Computed values

Crystal & Functional & Remark & Result \\
\hline
fcc Pt(110)/cubic Co2MnGa(110) interface & r2SCAN+rVV10 & - & work per unit area to separate the interface into two free surfaces 4.68 J/m²; shortest film–substrate distance 2.54 Å; contact potential difference V_CPD 0.632 eV \\
orthorhombic CaCl2(010)/monoclinic B4C(010) interface, lattice match 2 & r2SCAN+rVV10 & - & shortest film–substrate distance 1.82 Å; potential step due to the interface dipole 0.652 eV \\
GeH on SnSe2 & r2SCAN+rVV10 with HSE06 band edges & unreliable, as it has next to no gap; this method failed a lab check: barrier for holes & valence band offset of SnSe2 with respect to GeH -1.06 eV \\
rhombohedral NaTmS2(10-14)/cubic SrTiO3(100) interface & r2SCAN+rVV10 with HSE06 band edges & 4f levels left out & valence band offset of NaTmS2 with respect to SrTiO3 1.76 eV; conduction band offset of NaTmS2 with respect to SrTiO3 1.59 eV \\